Simulation summary

DD-PBE0 on HSE06 geometries gives a pair made of a F-on-O substitution and a Ga-on-Zr substitution in monoclinic ZrO2 [P2_1/c] (charge +1, spin 1/2, on the O site with 3 Zr at a mean 2.09 Å, about C1 symmetry, nucleus: Zr with 7 O at 2.03 to 2.30 Å, 2.3 Å from the atom with the most spin) (remark: a lower, rearranged state exists; the isotropic part is numerically unsure by about 3 MHz; the isotropic part lacks core polarization) a ⁹¹Zr isotropic hyperfine coupling constant of 7.58 MHz.